Simulation summary

| compound | functional | remark | density [g/cc] |
|---|---|---|---|
| amorphous SiO2-SrO-CaO (molar ratio 60:24:16) | r²SCAN+rVV10 | a learned potential made the glass | 3.11 |